First-principles data

Within PBE, CuGaS2 in P3m1 (under -4.5% of biaxial strain in the (0001) plane) (remark: doubtful: the average over energy may be far from the value at the Fermi level itself, and can even change the other way) is found to have a N(E) within ~0.4 eV of E_F of 0.132 states/eV per atom. Ta substituting for Lu in Fe2Lu in Fd-3m (doped with 12.5% tantalum) was studied in PBEsol, where its N(E) within ~0.4 eV of E_F equals 0.883 states/eV per atom, its spin polarisation in the vicinity of the Fermi level equals -1.91 %, its net spin magnetisation per cell equals 23.35 μ_B and its largest on-site spin moment equals 1.723 μ_B.